Simulation summary

## 5-layer stack of WS2 in AbA BcB CaC AcA CaC stacking, site letters run upward through the stack, cations lowercase and anions uppercase
DFT (LDA) results
remark: not checked against measurements
mean electrostatic potential at layer 2's atoms minus layer 1's (from the bottom): -66.8 mV
mean electrostatic potential at layer 3's atoms minus layer 2's (from the bottom): -79.3 mV
mean electrostatic potential at layer 4's atoms minus layer 3's (from the bottom): -1.3 mV
mean electrostatic potential at layer 5's atoms minus layer 4's (from the bottom): -11.8 mV

## multilayer WSe2 (N = 4) in the AbA–CaC–AbA–BaB stacking arrangement, site letters run upward through the stack, cations lowercase and anions uppercase
rev-vdW-DF2 with spin-orbit coupling results
remark: not checked against measurements
mean electrostatic potential at layer 2's atoms minus layer 1's (from the bottom): 59.8 mV
mean electrostatic potential at layer 3's atoms minus layer 2's (from the bottom): -50.8 mV
mean electrostatic potential at layer 4's atoms minus layer 3's (from the bottom): -10.6 mV

## a 5-layer stack of BN in Ab Ba Ac Ca Ac stacking, sites lettered from the bottom, anions in capitals
HSE06 on r2SCAN+rVV10 geometries results
remark: not checked against measurements
mean electrostatic potential at layer 2's atoms minus layer 1's (from the bottom): 23.2 mV
mean electrostatic potential at layer 3's atoms minus layer 2's (from the bottom): 115.1 mV
mean electrostatic potential at layer 4's atoms minus layer 3's (from the bottom): 2.5 mV
mean electrostatic potential at layer 5's atoms minus layer 4's (from the bottom): -21.9 mV